First-principles data

Compound	Case	Functional	Remark	TS energy relative to separated reactants [eV]
bare Mo(110)	reaction MoF6 → MoF4* + F* + F* at a full inhibitor layer of butanethiol (bound by BuSH → C4H9S* + ½ H2; 5.9 per nm²), 1.54 nm² cell	optB88-vdW//r²SCAN+rVV10	not checked against measurements; the inhibitors move aside, over an unknown barrier; the top may be a constrained point on the way into the layer	0.25